crystal  symmetry  theory  shear modulus [GPa]  Young's modulus [GPa]
Zr2CuGe2  C2/m  r²SCAN  81  203
K2B4O7  P-1  r²SCAN  25  63
Sr7Cu16NbO24  P1  r²SCAN+U  28  75
Ca3MgS4  P4/mmm  r²SCAN+rVV10  46  112
Sc2GeO5  C2/c  r²SCAN  67  176
Sc2InS  P63/mmc  r²SCAN+rVV10  52  129
Ba3MgIr2O9  P63/mmc  r²SCAN  59  152
HoCo2Ga3  Cmcm  r²SCAN  54  139